DFT results

monoclinic NaSnFe2F9 in C2/c / PBE+U / magnetic moment 0.00 μB per atom
tetragonal Ag2GaFeTe4 in I-4, lattice fixed to that of Ag2GaAlTe4 / BLYP / magnetic moment 0.47 μB per atom